DFT results

formula	theory	remark	result
Mo monomer on Cu(110)	transition-state theory on PBEsol with r2SCAN+rVV10's prefactor	the same calculation in r2SCAN+rVV10 missed its lab check on barriers; the adatom is metastable, as it's lower once it enters or rearranges the surface; functionals disagree on its spin	rate per path of hopping in the easiest direction (25 °C) 1.2e+09 s⁻¹; rate per path of hopping in the easiest direction (100 °C) 5.2e+09 s⁻¹; rate per path of hopping in the easiest direction (250 °C) 2.7e+10 s⁻¹; rate per path of hopping in the easiest direction (400 °C) 6.6e+10 s⁻¹
Ti monomer on Ir(111)	transition-state theory on PBEsol with r2SCAN+rVV10's prefactor	the same calculation in r2SCAN+rVV10 missed its lab check on barriers	rate per path of hopping in the easiest direction (25 °C) 240000 s⁻¹; rate per path of hopping in the easiest direction (100 °C) 6.7e+06 s⁻¹; rate per path of hopping in the easiest direction (250 °C) 3e+08 s⁻¹; rate per path of hopping in the easiest direction (400 °C) 2.4e+09 s⁻¹
single Rh adatom on Rh(111) with 1/4 ML of adsorbed I	transition-state theory on RPBE	not checked against measurements; the added element's arrangement is assumed; the prefactor is assumed, and may be tenfold off	rate per path of hopping in the easiest direction (25 °C) 4.2e+06 s⁻¹; rate per path of hopping in the easiest direction (100 °C) 9.1e+07 s⁻¹; rate per path of hopping in the easiest direction (250 °C) 3.3e+09 s⁻¹; rate per path of hopping in the easiest direction (400 °C) 2.6e+10 s⁻¹
a single Ru adatom on Ru(0001) under 3% of biaxial tension	transition-state theory on r2SCAN+rVV10	not checked against measurements	rate per path of hopping in the easiest direction (25 °C) 920 s⁻¹; rate per path of hopping in the easiest direction (100 °C) 77000 s⁻¹; rate per path of hopping in the easiest direction (250 °C) 1.2e+07 s⁻¹; rate per path of hopping in the easiest direction (400 °C) 2e+08 s⁻¹
adsorbed Cu monomer on a pseudomorphic Nb double layer on Mo(110)	transition-state theory on r2SCAN+rVV10	not checked against measurements; the added element's arrangement is assumed	rate per path of hopping in the easiest direction (25 °C) 9.1e+07 s⁻¹; rate per path of hopping in the easiest direction (100 °C) 6.1e+08 s⁻¹; rate per path of hopping in the easiest direction (250 °C) 5.3e+09 s⁻¹; rate per path of hopping in the easiest direction (400 °C) 1.8e+10 s⁻¹
Mo adatom on bare TaC(100)	transition-state theory on rev-vdW-DF2 with r2SCAN+rVV10's prefactor	the same calculation in r2SCAN+rVV10 missed its lab check on barriers	rate per path of hopping in the easiest direction (25 °C) 2.3e+09 s⁻¹; rate per path of hopping in the easiest direction (100 °C) 8.4e+09 s⁻¹; rate per path of hopping in the easiest direction (250 °C) 3.6e+10 s⁻¹
single adatom of Cu on W(110) with one quarter of its top-layer sites taken by In	transition-state theory on r2SCAN+rVV10	not checked against measurements; the added element's arrangement is assumed	rate per path of hopping in the easiest direction (25 °C) 0.069 s⁻¹; rate per path of hopping in the easiest direction (100 °C) 39 s⁻¹; rate per path of hopping in the easiest direction (250 °C) 54000 s⁻¹; rate per path of hopping in the easiest direction (400 °C) 3e+06 s⁻¹
a single Pd adatom on bare GaN(10-10)	transition-state theory on HSE06//r2SCAN+rVV10 with r2SCAN+rVV10's prefactor	the same calculation in r2SCAN+rVV10 missed its lab check on barriers	rate per path of hopping in the easiest direction (25 °C) 4200 s⁻¹; rate per path of hopping in the easiest direction (100 °C) 230000 s⁻¹; rate per path of hopping in the easiest direction (250 °C) 2.3e+07 s⁻¹; rate per path of hopping in the easiest direction (400 °C) 2.9e+08 s⁻¹
Pd monomer on Pt(110)	transition-state theory on r2SCAN+rVV10 with PBEsol's prefactor	this method missed its lab check on barriers; the slab's magnetism may be an artefact	rate per path of hopping in the easiest direction (25 °C) 0.74 s⁻¹; rate per path of hopping in the easiest direction (100 °C) 240 s⁻¹; rate per path of hopping in the easiest direction (250 °C) 180000 s⁻¹; rate per path of hopping in the easiest direction (400 °C) 7e+06 s⁻¹
Zr adatom on bare TiN(100)	transition-state theory on RPBE with r2SCAN+rVV10's prefactor	the same calculation in r2SCAN+rVV10 missed its lab check on barriers; the program warned about an electronic state	rate per path of hopping in the easiest direction (25 °C) 1e+09 s⁻¹; rate per path of hopping in the easiest direction (100 °C) 4.4e+09 s⁻¹; rate per path of hopping in the easiest direction (250 °C) 2.3e+10 s⁻¹; rate per path of hopping in the easiest direction (400 °C) 5.9e+10 s⁻¹
single adatom of Cu on Ta(110) with one quarter of its top-layer sites taken by Mo	transition-state theory on r2SCAN+rVV10	not checked against measurements; the program warned about an electronic state; the added element's arrangement is assumed	rate per path of hopping in the easiest direction (25 °C) 150000 s⁻¹; rate per path of hopping in the easiest direction (100 °C) 3.9e+06 s⁻¹; rate per path of hopping in the easiest direction (250 °C) 1.5e+08 s⁻¹; rate per path of hopping in the easiest direction (400 °C) 1.2e+09 s⁻¹
Mg adatom on bare MgO(100)	transition-state theory on HSE06//r2SCAN+rVV10 with r2SCAN+rVV10's prefactor	the same calculation in r2SCAN+rVV10 missed its lab check on barriers	rate per path of hopping in the easiest direction (25 °C) 8.5e+09 s⁻¹; rate per path of hopping in the easiest direction (100 °C) 4.2e+10 s⁻¹; rate per path of hopping in the easiest direction (250 °C) 2.6e+11 s⁻¹; rate per path of hopping in the easiest direction (400 °C) 7.2e+11 s⁻¹